Computed values

In the lab, Cd2Ta2O7 (Fd-3m) shows a band gap of 3.35 eV.
Q: What does r2SCAN give for cadmium tantalum oxide (Cd2Ta2O7) (space group Fd-3m, No. 227)?
A: The computed band-gap energy is 2.61 eV.